At the HSE06 level, La2CoMn6Rh7O24 (space group R-3) shows an energy of formation of -1.7 eV per atom. At the RPBE level, the platinum monoboride(011̄2) surface (space group No. 166) shows an adsorption energy of OH by RPBE of -0.87 eV, an adsorption energy of OOH by RPBE of 2.60 eV and an adsorption energy of OH less that of OOH by RPBE of -3.47 eV. At the PBEsol level, the (11-24) surface of NiAs-type TiSb (space group P63/mmc) shows a surface energy of 1.3 J/m². At the r2SCAN level, La₄AuSi₅O₁₈ (space group No. 1) shows a shear modulus of 30 GPa and a Young's modulus of 79 GPa.